Computed values

Calculations on La1 N1 Ni1 [P42/mmc] with hybrid DFT (HSE06) yield a D(E) averaged from about 0.4 eV below to about 0.4 eV above E_F of 0.169 states/eV per atom, an isotropic shear modulus μ (Hill approximation) of 50.43 GPa, an aggregate Young's modulus Y (VRH) of 134.0 GPa, a second-order elastic constant C11 of 261.3 GPa, a second-order elastic constant C12 of 79.83 GPa and a second-order elastic constant C13 of 70.73 GPa.

With DFT (r2SCAN), we obtain for Ga1 Sc3 Zn2 [P-3m1] a D(E) averaged from about 0.4 eV below to about 0.4 eV above E_F of 0.634 states/eV per atom.